Calculated properties

amorphous InGaZnO4 (cooled at 3 K/ps), O atom (bonded to 1 Ga and 2 Zn; 2.56 Å from the defect) at interstitial H (charge -1; as H on metal; nearest metals Ga at 1.6 Å, Zn at 1.8 Å, Zn at 2.5 Å, Ga at 2.6 Å and Zn at 2.7 Å) by r2SCAN (remark: such values missed their lab check; a learned potential made the glass; usually not the lowest form at this charge; the sign means little, as η is near 1) => quadrupole coupling C_Q of ¹⁷O 3.40 MHz, field-gradient asymmetry η 0.96